Calculated properties

Formula & System & Theory & Remark & Vertical (+1 → 0) level relative to the valence band maximum of 4H-SiC [eV] & Ionic relaxation energy in charge state 0 after a vertical transition from charge state +1 [eV] & Total mass-weighted displacement, +1/0 [amu^½ Å] \\
\hline
O vacancy near the interface of SiO2 on 4H-SiC, polar (0001)/(000-1) faces & depth 1.7 Å in a-SiO2 from interface 2 with the C face (000-1) of 4H-SiC, site with 2 Si neighbours & HSE06 & one site in one model; a metastable level; this method missed its lab check; includes rebonding & 3.46 & 2.66 & 11.1 \\